First-principles data

O'3-NaMnO2; r2SCAN+U; shear modulus: 70 GPa; Young's modulus: 172 GPa
tetragonal Ba1 Mg2 Si2 in No. 139; r2SCAN; shear modulus: 45 GPa; Young's modulus: 106 GPa